First-principles data

## a free-standing (001) film of 6 cation layers cut from monoclinic (P21/c) Hf0.5Zr0.5O2, Hf and Zr in alternate planes, 2×1 cell, bare, doped with 2 Ga for Hf and 1 O vacancy per 53 Å² cell, dopants in the middle layers
r2SCAN+rVV10 results
remark: not checked against measurements; the doped film is only metastable
average effective coordination number (ECN) of gallium atoms: 4.2
average length of the bonds formed by gallium: 1.905 Å
⟨q_Bader⟩ of Ga: 1.94 e
minimum distance between gallium atoms: 3.41 Å
smallest separation between gallium and a vacant oxygen site: 2.14 Å
mean per-bond change in bond vector at large distances from the dopants: 0.16 Å